crystal; symmetry; system; theory; remark; result; expt.
ordered Ge0.25Si0.75; Pmmn; (0 0 1) face, hydrogen-terminated film, 5.5 Å thick; EV93; -; computed minimum direct band gap 2.202 eV; -
MgPb2Sn2S5; R3m; (11-20) face, t_film = 8.0 Å; hybrid DFT (HSE06); -; computed minimum direct band gap 2.176 eV; -
RhNbO4; P2/c; (010) surface, 17.1 Å film; hybrid DFT (HSE06); -; computed minimum direct band gap 2.438 eV; -
InSbSeTe2; R-3m; 2D sheet, 1 layer thick; GW (G₀W₀@r2SCAN); -; computed minimum direct band gap 1.464 eV; -
Rb2AgNbS4; Fddd; (010) surface, 13.5 Å film; hybrid DFT (HSE06); -; computed minimum direct band gap 2.679 eV; -
IrBiSe; P213; (001) surface, 9.4 Å film; hybrid DFT (HSE06); -; computed minimum direct band gap 0.748 eV; -
CdZn4Se4Te; R3m; (11-20) face, t_film = 4.1 Å; hybrid DFT (HSE06); -; computed minimum direct band gap 3.233 eV; -
CaY2Se4; Imma; (110) surface, 14.5 Å film; HSEsol+SOC; -; computed minimum direct band gap 2.213 eV; -
La2OS2; Cmc2_1; -; HISS+SOC; -; computed minimum direct band gap 3.592 eV; -
TaWReS6; Cm; -; rVV10; -; computed minimum direct band gap 0.970 eV; -
RbAu2PSe4; I222; (1 0 0) face, t_film = 12.8 Å; DFT (r2SCAN); -; computed minimum direct band gap 1.791 eV; -
LuHOSe; P2_1/m; (0 1 0) face, t_film = 7.8 Å; hybrid DFT (HSE06); -; computed minimum direct band gap 3.828 eV; -
RbMgRhCl6; P312; (11-20) face, t_film = 12.5 Å; DFT (LDA); -; computed minimum direct band gap 0.817 eV; -
Ga2Al3As4Sb; Imm2; -; HISS; -; "computed minimum direct band gap 1.824 eV; hole eff. mass (directional harmonic avg.) 0.230 m₀"; -
LaVO4; P4/nbm; (1 0 0) face, t_film = 8.6 Å; hybrid DFT (HSE06); -; computed minimum direct band gap 4.503 eV; -
Rb2HgGeSe4; -; slab cut parallel to the (001) plane, ≈14-Å-thick layer with the outermost Se substituted by Te, indices in the ordered crystal's lattice basis; hybrid DFT (HSE06); doubtful: the cells may differ in a second way, such as a distortion that only some of them made, so their differences needn't come from the stated change; computed minimum direct band gap 1.425 eV; -
HfTe2Cl2; C2/m; (0 0 1) face, t_film = 12.9 Å; WC; -; computed minimum direct band gap 0.449 eV; -
rutile SnO2; -; -; SCAN; -; computed minimum direct band gap 1.670 eV; band gap = 3.5 eV (n-type electrode)
ZnCN2; R-3m; (10-10) surface, 9.3 Å film; DFT (LDA); -; computed minimum direct band gap 1.437 eV; -
SrPb2Te3; P-3m1; (11-20) face, t_film = 6.9 Å; GW (G₀W₀@r2SCAN); -; computed minimum direct band gap 1.450 eV; -
MgTiN2; R-3m; -; N12-SX; -; computed minimum direct band gap 2.568 eV; -
Ge3O4; Pbam; (0 1 0) face, t_film = 12.5 Å; hybrid DFT (HSE06); -; computed minimum direct band gap 2.675 eV; -
AcZnPO; P4/nmm; (1 0 0) face, t_film = 14.3 Å; hybrid DFT (HSE06); -; computed minimum direct band gap 1.710 eV; -
LiCdBO3; P-1; (0 0 1) face, t_film = 11.0 Å; DFT (PBEsol); -; computed minimum direct band gap 3.018 eV; -